[r2SCAN] Cs2Bi2V2WO12 [C2/c, No. 15]: mass density = 5.57 g/cc, atomization energy per atom = 5.21 eV atom⁻¹
[r2SCAN] Be7SiN6 [Pmm2, No. 25]: ε_elec from r2SCAN = 4.36